Computed values

Q: What does r2SCAN with HSE06 band edges give for Hg on the Cu site in CuGaHg₂S₄ [I4̄, no. 82] (optimal growth conditions for forming the defect)?
A: The formation energy with Fermi level at valence band top (charge +1) is -0.53 eV and the formation energy with Fermi level at valence band top (charge 0) is 0.45 eV.

Q: What does r2SCAN+rVV10 with HSE06 band edges give for an interstitial H atom in barium tritelluride [P4̄2₁m, no. 113] (optimal growth conditions for forming the defect) (remark: further charges may be stable)?
A: The formation energy with Fermi level at valence band top (charge +1) is 0.90 eV, the formation energy with Fermi level at valence band top (charge 0) is 1.86 eV and the formation energy with Fermi level at valence band top (charge -1) is 2.73 eV.